Al1 Cu1 Sr1 in P4/nmm, no. 129; r²SCAN; NN Cu–Al separation 2.50 Å; NN Sr–Cu separation 3.25 Å
K6BaCl8 in Fm-3m; r2SCAN+rVV10; NN Ba–Cl separation 3.02 Å; NN K–Cl separation 3.14 Å